Calculated properties

| Formula | Space group | System | Theory | Remark | Result | lab value |
|---|---|---|---|---|---|---|
| Zn5HgSe6 | P1 | zinc-site copper (site 1 of 5), 1 in 20 | PET-MAD-S 1.6 (machine-learned potential) | - | substitution energy E_sub 1.52 eV | - |
| Ca2Ni | Cmcm | (001) surface, 4.0 Å film | HSE06 | - | density of electronic states g(E) within roughly 0.2 eV on either side of the Fermi level 0.575 states/eV per atom | - |
| Hg3CdSe2Te2(11-20) surface | R3m | 4.5 Å film | HSE06 | - | calculated bandgap 2.08 eV | - |
| LaMg4Sr | F-43m | - | v2-sregTM | - | density of electronic states g(E) within roughly 0.4 eV on either side of the Fermi level 0.845 states/eV per atom | - |
| InScLa2O6(010) surface | P21/c | 5.7 Å film | PBEsol | - | surface energy σ 1.13 J/m^2 | - |
| MgH4O2Br2 | C2/m | neutral O interstitial, 27-atom cell, from the pure elements | PBEsol | doubtful | ΔEf 0.67 eV | - |
| W4Nb(100) surface | C2/m | 6.5 Å film | r2SCAN | - | density of electronic states g(E) within roughly 0.2 eV on either side of the Fermi level 1.002 states/eV per atom | - |
| Ta2MnF12 | P-1 | atomically thin sheet, 1 layer | r2SCAN+rVV10 | - | ΔHf -3.38 eV/atom | - |
| MnB2 | P6/mmm | - | PBEsol | - | unit cell dimension a 2.985 Å; lattice constant c 2.880 Å | a = 3.008 Å (C32) |
| Ni2CoIrSc4 | R-3m | - | MACE-MPA-0 (machine-learned potential) | - | ΔHf -0.61 eV/atom | - |
| TaCoBaO5 | C2/c | - | HSE03 | - | calculated bandgap 2.12 eV | - |
| K2CdO2 | Pbcn | (010) surface, 9.2 Å film | HISS | - | ionization potential (IP) 4.42 eV | - |